Calculated properties

1. underdense amorphous InGaZnO4 of density 4.75 g/cm³, O atom (bonded to 1 In and 2 Ga; 2.58 Å from the defect) at an O vacancy holding two H (charge 0; as two H on metals; the missing O was bonded to 2 In, 1 Ga and 1 Zn; nearest metals In at 2.0 Å, Ga at 2.3 Å, In at 2.5 Å, Zn at 2.5 Å and Zn at 3.4 Å): r2SCAN meta-GGA (remark: not checked against measurements; a learned potential made the glass; with the core hole its sign may differ) O 1s XPS binding energy shift (initial-state approximation) referenced to the mean of all O sites in the defect-free film 0.14 eV, initial-state chemical shift of the O 1s XPS binding energy from the same atom's defect-free value 0.15 eV